Calculated properties

[PBEsol] Np2Te5 in P4_2/nmc, No. 137: density of electronic states g(E) within roughly 0.4 eV on either side of the Fermi level = 1.974 states/eV per atom, spin polarisation near the Fermi level = 87.56 %